Simulation summary

| Formula | Case | Functional | Remark | Peak force opposing the fragment's departure [eV/Å] | Rise of the departing fragment at the maximum attractive force [angstrom] |
|---|---|---|---|---|---|
| fluorinated monoclinic HfO2(-111), with 18.3 F per nm², then modified (O replaced by 2 F: 2.3 per nm²) | recoil ejection of HfF2 from the surface, single trajectory, 10.04 eV kick to the whole HfF₂ group along the outward normal (5 Hf-F surface bonds, Hf 1.52 Å below the topmost atom), 1.31 nm² cell at 0 K, fragment taken as the kicked atoms with the ligands they carried, less any lost on the way | r2SCAN molecular dynamics | may be off, as the trajectory didn't conserve energy well | 4.94 | 1.25 |